{"compound": "filled skutterudite Os4CeP12", "method": "r2SCAN", "calculated Eg [eV]": 0.2, "observed": "optical gap = 0.3 eV (filled skutterudite, optical)"}
{"compound": "RbCsBr5Cl", "space_group": "Pmn2_1, #31", "method": "the Bethe-Salpeter equation (on r²SCAN's bands)", "Bethe-Salpeter binding energy Eb of the first singlet exciton [eV]": 2.055, "offset above S1 of the lowest singlet exciton that is not optically dark [meV]": 1262, "energy of the lowest singlet exciton relative to the lowest triplet [meV]": 612.5}
{"compound": "Th2YSb2Te", "space_group": "P3m1, #156", "method": "r²SCAN, from the optical spectrum", "intraband plasma frequency [eV]": 4.29}
{"compound": "γ-GaSe", "space_group": "R3m, #160", "method": "vdW-DF-cx", "net spin moment [Bohr magnetons per atom]": 0.0}
{"compound": "CdNi3H", "space_group": "Pm-3m, #221", "method": "r2SCAN", "V/N [Å³ per atom]": 10}
{"compound": "Ta2MgK2O7", "space_group": "R-3m, #166", "method": "HSE06", "calculated Eg [eV]": 5.1}
{"compound": "LiNa5B2P4", "space_group": "P-1, #2", "method": "r²SCAN+rVV10", "calculated Eg [eV]": 2.2}
{"compound": "CsTaF6", "space_group": "Cmmm", "method": "r2SCAN", "ρ [g/cm³]": 4.62, "signed distance to the hull of all other phases (positive above) [meV atom⁻¹]": 14, "cohesive energy [eV atom⁻¹]": 5.26}
{"compound": "BiSCl", "space_group": "Pnma, #62", "method": "r2SCAN", "CBM effective mass [m₀]": 0.60}
{"compound": "SnZnK2", "space_group": "Cmcm, #63", "method": "r²SCAN+rVV10", "ρ [g/cm³]": 3.15, "cohesive energy [eV atom⁻¹]": 1.99}
{"compound": "CsCdBi", "space_group": "P213", "method": "PBE", "ΔEf [eV atom⁻¹]": -0.3}
{"compound": "Mg2Pd5ZnB2", "space_group": "P4/mbm", "method": "a learned potential, quasi-harmonic to first order, on a structure that the potential relaxed and DFT didn't", "direction-averaged linear CTE at room temperature (MLIP) [10⁻⁶/K]": 13.1, "average linear CTE (300–1000 K, MLIP) [10⁻⁶/K]": 14.0, "average Grüneisen parameter at room temperature from a machine-learning potential": 2.10, "thermal pressure coefficient αK_T at room temperature (MLIP) [MPa/K]": 5.88, "αa(300 K) from a machine-learned interatomic potential [10⁻⁶/K]": 17.2, "coefficient of thermal expansion in the b direction at room temperature calculated with a machine learning interatomic potential [10⁻⁶/K]": 17.2}